DFT results

CrPd3Ti4(110) (P4/mmm) (thickness t = 10.3 Å) was studied in DFT-PBEsol, where its DOS near E_F (about ±0.2 eV) equals 1.212 states/eV per atom, its DOS spin polarization near E_F equals -9.82 % and its largest on-site spin moment equals 1.203 μB.
Within DFT-r2SCAN, Nb5VW4(101) (P4/mmm) (thickness t = 9.4 Å) is found to have a DOS near E_F (about ±0.2 eV) of 0.898 states/eV per atom.